| Compound | Symmetry | Case | Theory | Remark | Result |
|---|---|---|---|---|---|
| a-HfO2 (6.7 F/nm²) | - | surface Hf atom (bonded to 5 O and F, and to Cl of the adsorbate; 3.4 Å below the adsorbate-free surface's top heavy atom) beside intact adsorbed AlCl3, coverage 0.84 per nm² | r2SCAN ΔSCF on r2SCAN+rVV10 geometries | its lab check passed, but had no case like this; one small patch, and a learned potential made the glass; the surface is metastable, as it has a lower form; its calibration, in a metal, may not carry over; less sure for a transition metal in a compound | Hf 4f7/2 core-level binding energy (CLBE, from the surface's pre-adsorption vacuum level, aligned to one measured peak) 22.50 eV |
| gas-phase ligand exchange Ti(CH3)2Cp2 + AlH3 → TiH(CH3)2Cp + AlH2Cp | - | - | r2SCAN-D4//ωB97X-D3(BJ) | not checked against measurements | singlet TS enthalpy at 298 K with respect to the isolated reactants (step 2 of 2) 5.1 kJ mol⁻¹ |
| C adatom on Si-precovered tetragonal WSi2(112) (Si termination plus 14.5 Si adatoms/nm²) | - | 1.24 nm² cell | RPBE//rev-vdW-DF2 | the same calculation in rev-vdW-DF2 missed its lab check on clean surfaces; the search may have missed a lower arrangement of the layer | reaction energy of formation from gaseous CH4 and gaseous H2 1.29 eV |
| orthorhombic Mo2C | #60 | Nb_i center | DFT (r2SCAN) | not checked against measurements; it pushes an atom of Mo off its site | dissolution energy of Nb, referenced to bulk Nb 5.01 eV |
| reaction Ru(cymene)(chd)* → Ru(chd)* + cymene* on Ru(10-15) precovered with 11.8 H per nm² | - | 1.69 nm² cell, chd: 1,3-cyclohexadiene, cymene: p-cymene | harmonic transition-state theory on RPBE//rev-vdW-DF2 | the barrier may be far too high, as the path may not begin at the reactant's lowest pose; the barrier may be far too high, as the top wasn't joined to the reactant; no saddle, as the path falls straight to the products; may be too fast, as any rise to the separated fragments isn't counted | log10 of the unblocked reaction probability per gas-surface encounter at 300 °C (no blocking by the layer) -12.3 |
| the second intermediate in the aqueous cleavage of the Ti-O bond of Ti(OH)3-OTi(OH)3 (a cluster model of TiO2) by HF2⁻ | - | 6 further explicit waters, etchant at 1 mol/L, a path on which the metal first binds the new group; at this point: with the bond whole and a new group other than water on the metal | B3LYP-D4/C-PCM | - | length of the Ti–O bond to the leaving group 1.943 angstrom |
| bare GaN(10-10) surface | - | surface Ga atom (bonded to 3 N, and to O of the adsorbate; 0.1 Å below the adsorbate-free surface's top heavy atom) beside intact adsorbed Mo(CO)6, coverage 1.01 per nm² | HSE06 ΔSCF on r2SCAN+rVV10 geometries | its lab check passed, but had no case like this | gallium 2p3/2 core-electron binding energy shift (ΔCEBE) from the same level in the substrate 0.48 eV |
| InGaZnO4 (amorphous, 6.9 surface OH per nm²) | - | N atom (bonded to 2 C and Si) of intact adsorbed SiH2(NEt2)2, coverage 0.43 per nm² | r2SCAN ΔSCF on r2SCAN+rVV10 geometries | not checked against measurements; one small patch, and a learned potential made the glass; the surface is metastable, as it has a lower form; at best metastable, as a reacted form is lower; a bond of the surface opens | N 1s core-level BE shift referenced to N bonded to 2 C and Si in the isolated BDEAS precursor -1.04 eV; initial-state part of the N 1s shift (relative to N bonded to 2 C and Si in gaseous SiH2(NEt2)2) -0.09 eV; final-state (screening) part of the N 1s shift (relative to N bonded to 2 C and Si in gaseous SiH2(NEt2)2) -0.95 eV |
| reaction Zr(CH3CH(CH2)CH3)I3* + H* → ZrI3* + CH3CH(CH3)CH3* on Al-terminated D023-ZrAl3(110) | - | - | optB88-vdW//rev-vdW-DF2 | this method puts whole depositions too far uphill | reaction energy at infinite separation of the adsorbed species -0.05 eV |
| gaseous Si(CF3) | - | name: (trifluoromethyl)silicon | binary-encounter-Bethe (BEB) theory on G0W0 levels//ωB97X-D3(BJ) | this method missed its lab check | peak value of the total electron ionisation cross-section Q_ion 8.36 Å² |
| amorphous In-Zn oxide (In:Zn = 1:1) | - | defect-free | r2SCAN with semicore states | such values missed their lab check; a learned potential made the glass | mean ¹⁷O QCC magnitude (C_Q, average of 7 quenched configurations) 2.64 MHz; mean absolute C_Q(¹⁷O), min. of 7 quenched samples 2.50 MHz; average absolute oxygen-17 quadrupole coupling constant C_Q (largest of 7 quenched samples) 2.87 MHz; 1σ sample-to-sample spread in the mean absolute ¹⁷O quadrupolar coupling constant C_Q across 7 quenched samples 0.13 MHz; average absolute ⁶⁷Zn quadrupole coupling constant C_Q over 7 quenched models 21.8 MHz; minimum mean magnitude of the ⁶⁷Zn nuclear quadrupole coupling constant C_Q over 7 quenched samples 19.6 MHz |
| Ni3Si | Pm-3m | Ag on Ni's site | PBEsol on r2SCAN geometries | not checked against measurements | defect formation energy of dissolved Ag, chemical potentials fixed by bulk Ag and bulk Ni 1.79 eV |